DFT results

## clean (001) face of HfO$_2$ in the monoclinic phase, C atom (bonded to O and Mo; one of 5 alike) of intact adsorbed Mo(CO)6, surface coverage 0.95 nm⁻²
HSE06 ΔSCF on r²SCAN+rVV10 geometries results
remark: its lab check passed, but had no case like this; the surface is metastable, as it has a lower form; a bond of the surface opens
C 1s binding energy (referenced to the vacuum level of the adsorbate-free surface, calibrated to one measured line): 292.41 eV

## β-Si$_3$N$_4$(0001) surface with 6.0 NH$_2$ and 6.0 NH groups per nm², C atom (in a molecule with no bond to the surface; bonded to 2 H and 2 C; one of 2 alike) of intact adsorbed BuOH, surface coverage 0.67 nm⁻²
HSE06 ΔSCF on r²SCAN+rVV10 geometries results
remark: its lab check passed, but had no case like this
C 1s binding energy (referenced to the vacuum level of the adsorbate-free surface, calibrated to one measured line): 289.25 eV

## bare Mo(110), C atom (bonded to H, 2 C and Ru; one of 5 alike) of intact adsorbed RuCp2, coverage 0.89 per nm²
r²SCAN ΔSCF on r²SCAN+rVV10 geometries results
remark: its lab check passed, but had no case like this; partly dissociated, with a bond stretched by over 18%
E$_B$(C 1s) (E$_F$ = 0, calibrated to one experimental line): 284.69 eV

## adsorbate-free W (110) facet, C atom (bonded to H, 2 C and Ru, and to W of the surface) of intact adsorbed (benzene)(1,3-cyclohexadiene)ruthenium, surface coverage 0.88 nm⁻²
PBEsol ΔSCF on r²SCAN+rVV10 geometries results
remark: its lab check passed, but had no case like this; partly dissociated, with a bond stretched by over 18%
E$_B$(C 1s) (E$_F$ = 0, calibrated to one experimental line): 284.58 eV

## clean (010) surface of β-Ga$_2$O$_3$, C atom (in C2H6N; bonded to 3 H and N; one of 2 alike) of the adsorbed product of the step Hf(NMe2)4 → Hf(NMe2)3* + NMe2*, surface coverage 0.73 nm⁻²
r²SCAN ΔSCF on r²SCAN+rVV10 geometries results
remark: its lab check passed, but had no case like this; the surface is metastable, as it has a lower form; the product may have lower forms
C 1s binding energy (referenced to the vacuum level of the adsorbate-free surface, calibrated to one measured line): 291.21 eV

## AlN(0001), with three F for every four top Al atoms, C atom (bonded to 2 H, C and S) of intact adsorbed EtSH, coverage 1.00 per nm²
PBEsol ΔSCF on r²SCAN+rVV10 geometries results
remark: its lab check passed, but had no case like this; the slab has an unscreened polarization field; the slab's own field lowers the top's lines by roughly 0.55 eV against the substrate's; a bond of the surface opens
C 1s binding energy (referenced to the vacuum level of the adsorbate-free surface, calibrated to one measured line): 291.83 eV

## hydroxylated (0001) surface of wurtzite ZnO with 5.6 bridging OH groups per nm², C atom (bonded to 3 H and N; C-N 1.45 Å; one of 4 alike) of intact adsorbed Hf(NMe2)4, surface coverage 0.92 nm⁻²
HSE06 ΔSCF on r²SCAN+rVV10 geometries results
remark: its lab check passed, but had no case like this; the slab has an unscreened polarization field; the slab's own field lowers the top's lines by roughly 0.2 eV against the substrate's; a bond of the surface opens
C 1s binding energy (referenced to the vacuum level of the adsorbate-free surface, calibrated to one measured line): 288.24 eV

## Ir(111) with one fcc-bound O atom per four top-layer Ir atoms (2×2 periodicity), C atom (bonded to 3 H and C; one of 2 alike) of intact adsorbed SiH3(NEt2), surface coverage 0.98 nm⁻²
PBEsol ΔSCF on r²SCAN+rVV10 geometries results
remark: its lab check passed, but had no case like this; at best metastable, as a reacted form is lower
E$_B$(C 1s) (E$_F$ = 0, calibrated to one experimental line): 284.13 eV

## hydroxylated ($\bar{1}$11) face of monoclinic-phase ZrO$_2$ bearing 4.5 bridging OH groups per square nanometer, C atom (in C3H9NOZr; bonded to 3 H and N) of the adsorbed product of the step (O)2Zr(NEtMe)2* + H2O → (O)2Zr(NEtMe)(OH)* + HNEtMe (earlier: Zr(NEtMe)4 binds at O-H and loses NEtMe as HNEtMe, then the grafted group loses NEtMe as HNEtMe to another O-H), surface coverage 0.75 nm⁻²
PBEsol ΔSCF on r²SCAN+rVV10 geometries results
remark: its lab check passed, but had no case like this; the product may have lower forms
C 1s binding energy (referenced to the vacuum level of the adsorbate-free surface, calibrated to one measured line): 290.28 eV

## bare RuAl (110) substrate, C atom (bonded to H and 2 C, and to Al and Ru of the surface; one of 2 alike) of intact adsorbed RuCp2, surface coverage 1.00 nm⁻²
PBEsol ΔSCF on r²SCAN+rVV10 geometries results
remark: its lab check passed, but had no case like this; partly dissociated, with a bond stretched by over 18%; at best metastable, as a reacted form is lower
E$_B$(C 1s) (E$_F$ = 0, calibrated to one experimental line): 284.55 eV

## TiSi$_2$(001) (Strukturbericht C54, clean surface), C atom (in CH3Cl2Si; bonded to 3 H and Si) of reacted SiMeCl3 (split into CH3Cl2Si (on Si and Ti) and Cl (on Ti)), surface coverage 0.64 nm⁻²
r²SCAN ΔSCF on r²SCAN+rVV10 geometries results
remark: its lab check passed, but had no case like this; the thin slab distorts; the surface is metastable, as it has a lower form; other products may be lower; a charge-transfer final state, so the main line may lie higher
E$_B$(C 1s) (E$_F$ = 0, calibrated to one experimental line): 284.80 eV

## non-crystalline Ta$_2$O$_5$ carrying 4.7 OH per nm² of surface, C atom (in C6H19N3OTa; bonded to 3 H and N; one of 6 alike) of the adsorbed product of the step O-Ta(NMe2)4* + H2O → O-Ta(NMe2)3(OH)* + HNMe2 (earlier: Ta(NMe2)5 binds at O-H and loses NMe2 as HNMe2), surface coverage 0.79 nm⁻²
r²SCAN ΔSCF on r²SCAN+rVV10 geometries results
remark: its lab check passed, but had no case like this; one small patch, and a learned potential made the glass; the surface is metastable, as it has a lower form; the product may have lower forms
C 1s binding energy (referenced to the vacuum level of the adsorbate-free surface, calibrated to one measured line): 290.28 eV